With PET-OMat-S (machine-learned potential), we obtain for TaGa [P4/mmm, #123] (remark: without LO-TO splitting) a top optical phonon of 218 cm⁻¹. With r2SCAN+D3(BJ), we obtain for 1T-TiTe2 (remark: without LO-TO splitting) a top optical phonon of 275 cm⁻¹. With DFT-PBE, we obtain for GeSnO4 [Cmmm, #65] (cell parameters taken from GeTiO4) (remark: without LO-TO splitting) a top optical phonon of 845 cm⁻¹. Calculations on NaLaZr2O6 [Cm, #8] with DFT-PBE (remark: without LO-TO splitting) yield a top optical phonon of 738 cm⁻¹.